Simulation summary

Ni₄Mn₃Cu in #42 | r2SCAN+rVV10 (remark: doubtful: it includes the strain energy of another functional's geometry) | mixing energy relative to NiCu and NiMn in the Pmmn structure: -293.5 meV atom⁻¹